{"compound": "Mg2K2AsSb", "space_group": "P4mm", "method": "PBEsol", "remark": "without LO-TO splitting", "highest optical phonon frequency at Γ [cm^-1]": 279}
{"compound": "AlGa3PAs3", "space_group": "Amm2", "system": "+0.75% biaxial strain in the (001) plane", "method": "r²SCAN", "lowest optical-branch frequency at the BZ center (negative for an imaginary mode) [cm^-1]": 66.63}
{"compound": "RbN3", "space_group": "R-3m", "system": "on the lattice of KN3", "method": "GW (G₀W₀@HSE06)", "computed E_g^dir [eV]": 7.545}
{"compound": "AgRbO2", "space_group": "Pmmm", "system": "on the lattice of KAgO2", "method": "SCAN", "computed bandgap [eV]": 1.12}
{"compound": "InCu2AgSe4", "space_group": "I-42m", "method": "r²SCAN", "remark": "without LO-TO splitting", "highest optical phonon frequency at Γ [cm^-1]": 216}
{"compound": "SrInGeH", "space_group": "P3m1", "method": "r²SCAN", "computed E_g^dir [eV]": 0.911}
{"compound": "EuSi2", "space_group": "P6/mmm", "method": "M06-SX", "remark": "not the ground state", "average DOS within approximately ±0.2 eV of the Fermi level [states/eV per atom]": 0.253, "spin polarisation near the Fermi level [%]": -21.38, "max. atomic spin moment m_s [Bohr magnetons]": 6.714}
{"compound": "CdGaCsBr6", "space_group": "P312", "method": "HSE06", "mass per unit volume [g/cc]": 3.835, "mean nearest-neighbor separation [Å]": 2.703, "a [Å]": 6.959, "c-axis lattice parameter [Å]": 8.203, "mean distance d_avg of the 6 nearest atoms from the Ga site [Å]": 2.555}
{"compound": "Ga3AlSiO8", "space_group": "Cm", "method": "MACE-MPA-0 (machine-learned potential)", "K_0 [GPa]": 167}
{"compound": "BiTa2K3O9", "space_group": "P-3m1", "method": "PBEsol", "remark": "without LO-TO splitting", "highest optical phonon frequency at Γ [cm^-1]": 870}
{"compound": "Mg3RbCs2H9", "space_group": "R-3m", "method": "PBEsol", "remark": "without LO-TO splitting", "highest optical phonon frequency at Γ [cm^-1]": 1277}
{"compound": "HfS2", "space_group": "R-3m", "system": "-1% uniaxial strain along [0001]", "method": "HSE06+D3", "mean ε_trans [%]": 0.028}